Calculations on RuNi2Cu2 (space group C2/m) with DFT (LDA) yield a net spin moment of 0.14 μB/atom.
With rVV10, we obtain for Cs2SnBr6 (space group Fm-3m) (on the lattice of Cs2SnI6) an effective mass of electrons of 0.49 m_0.
With PBE+D3, we obtain for monoclinic Ge₂SSe₃ (space group #5) an average ε∞ of 6.713 and a zero-frequency electronic refractive index (directional average) of 2.591.
With DFT-PBEsol, we obtain for tetragonal WSi2 (space group I4/mmm) a unit-cell edge length a of 3.206 Å, a c-axis length of 7.828 Å, a density of 9.905 g/cm3 and a mean distance to the closest neighbouring atom of 2.599 Å. In experiments on WSi2 (I4/mmm), a = 3.21 Å (MoSi2 type) and the density is 9.75 g/cm³ (MoSi2 type (C11b), X-ray density).
With CHGNet 0.3.0+D3(BJ) (machine-learned potential), we obtain for trigonal LaYO₃ (lanthanum yttrium oxide) (space group #156) (under biaxial strain of -2.4% in the (11-20) plane) an E(ε) − E(0) of 6.674 meV atom⁻¹ and an average in-plane normal stress (+ tensile, − compressive) of -3.010 GPa.
With LAK, we obtain for scheelite-type hafnium germanate (10 GPa) a calculated band gap of 5.30 eV.
Calculations on GeSi3 (space group P-4m2) (+2% biaxial strain in the (100) plane, other dimensions held) with DFT-PBE yield a wavenumber of the lowest-lying optical phonon at the Brillouin zone centre (negative if imaginary) of 129.2 1/cm.
With DFT (LDA), we obtain for W2S3Se (space group Cm) (at 1 GPa) a calculated lowest direct bandgap of 1.526 eV.